Cl substituting for S beside an empty S site in the other S sublayer of an unsupported 2H-MoS2 monolayer / r²SCAN+rVV10 with spin–orbit coupling (remark: such values missed their lab check) / (+1/0) level relative to the valence band maximum: 0.55 eV / (+1/0) level's depth below the conduction band minimum: 1.18 eV / (+1/0) charge transition level relative to the vacuum level: -5.58 eV / (0/-1) level relative to the valence band maximum: 1.60 eV / (0/-1) level's depth below the conduction band minimum: 0.13 eV / (0/-1) charge transition level relative to the vacuum level: -4.53 eV
Mo interstitial within a freestanding 2H-WSe2 monolayer / rev-vdW-DF2 (remark: the same atoms are lower as another defect; such values missed their lab check) / (+1/0) level relative to the valence band maximum: 0.27 eV / (+1/0) level's depth below the conduction band minimum: 1.33 eV / (+1/0) charge transition level relative to the vacuum level: -5.04 eV / (0/-1) level relative to the valence band maximum: 1.56 eV / (0/-1) level's depth below the conduction band minimum: 0.04 eV / (0/-1) charge transition level relative to the vacuum level: -3.75 eV
monoclinic HfO2 (P21/c), W on Hf's site next to interstitial O, in its lowest form at each charge / DD-r²SCAN (remark: not checked against measurements) / (0/-1) level relative to the valence band maximum: 3.65 eV / rate of change with pressure of E_T − E_V for the (0/-1) level: 12 meV/GPa / shift per unit pressure of the (0/-1) trap depth measured from the conduction band edge, E_C − E_T: -4 meV/GPa
4H-silicon carbide, Cu-for-Si substitution (Cu(Si)), minimum-energy configuration at every charge state / DD-r²SCAN (remark: not checked against measurements) / (-1/-2) level relative to the valence band maximum: 2.15 eV / rate of change with pressure of E_T − E_V for the (-1/-2) level: 6 meV/GPa / shift per unit pressure of the (-1/-2) trap depth measured from the conduction band edge, E_C − E_T: -3 meV/GPa